Computed values

When 4H-SiC (+3% [0001] uniaxial strain) is calculated with GGA-PBE, the mh* (harmonic average over directions) is 0.677 m_e, the strain energy per atom is 14.74 meV atom⁻¹ and the uniaxial normal stress (compression negative) is 14.71 GPa. As measured, unstrained SiC (4H, P63mc) has a hole mass of 1 m_e (density-of-states).
When HfWO₅ (No. 107) is calculated with GGA-PBEsol (remark: doubtful), the mh* (harmonic average over directions) is 1.623 m_e.